Computed values

When Zr2TaC3 (Immm) is calculated with PBE, the V/N is 12.3 A^3/atom.